| Formula | Space group | System | Functional | Remark | Formation energy [eV] |
|---|---|---|---|---|---|
| Ti6C2NO3 | C2/m | neutral O monovacancy (V_O) (site 2 of 2), 36-atom cell, chemical potentials of the pure elements | HSE06 | doubtful: it includes the strain energy of another functional's geometry | 4.73 |
| Y2Ir3PtSi4 | P-4m2 | neutral Ir vacancy (4-fold site), 30-atom cell, from the pure elements | GGA-PBEsol | - | 2.14 |